[r²SCAN+rVV10] fluorinated (001) surface of monoclinic HfO₂ with a bridging F coverage of 7.6 nm⁻², N atom (bonded to 2 C and Hf) of intact adsorbed HfCp(NMe2)3, at a coverage of 0.95/nm² (remark: one of several forms of this termination; the surface is metastable, as it has a lower form): bond length N-C = 1.46 Å, bond length N-Hf = 2.07 Å, height above the adsorbate-free surface's top heavy atom = 3.2 Å
[r²SCAN+rVV10] GaN(101̄0) (clean surface), N atom (in C4H13N2Si; bonded to 2 C and Si, and to Ga of the surface) of reacted SiH(NMe2)3 (split into C4H13N2Si (on Ga and N) and C2H6N (on Ga)), at a coverage of 1.01/nm² (remark: other products may be lower): bond length N-C = 1.49 Å, bond length N-Si = 1.89 Å, bond length N-Ga (to the surface) = 2.06 Å, height above the adsorbate-free surface's top heavy atom = 1.8 Å
[r²SCAN+rVV10] La₂O₃(0001) (hexagonal, hydroxylated, 10.0 OH/nm²), N atom (in C7H11NZr; bonded to 2 C and Zr; accepting an H bond from O) of the adsorbed product of the step O-H* + O-Zr(C5H5)(NMe2)2* → (O)2Zr(C5H5)(NMe2)* + HNMe2 (earlier: ZrCp(NMe2)3 binds at O-H and loses NMe2 as HNMe2), at a coverage of 0.83/nm² (remark: one of several forms of this termination; the surface is metastable, as it has a lower form; the product may have lower forms): bond length N-C = 1.45 Å, bond length N-Zr = 2.26 Å, hydrogen-bond length from H to its acceptor (accepted from O) = 1.89 Å, height above the adsorbate-free surface's top heavy atom = 1.5 Å
[r²SCAN+rVV10] bare Ge(100) p(2×2) surface with tilted dimers, N atom (in C6H18N3Sn; bonded to 2 C and Sn) of the adsorbed product of the step Sn(NMe2)4 → Sn(NMe2)3* + NMe2*, at a coverage of 0.78/nm² (remark: the product may have lower forms): bond length N-C = 1.45 Å, bond length N-Sn = 2.05 Å, height above the adsorbate-free surface's top heavy atom = 3.6 Å